Computed values

## alpha-quartz silica, iridium substitutional on silicon (Ir_Si), M_tot = 2 μ_B at q = +1, M_tot = 3 μ_B at q = 0, metastable state at q = +1
DFT-HSE06 results
remark: from an extrapolated curve; such barriers missed their lab check, and real ones can be far lower
hole capture barrier E_b (classical, CCD, initial charge state q = 0): 0.09 eV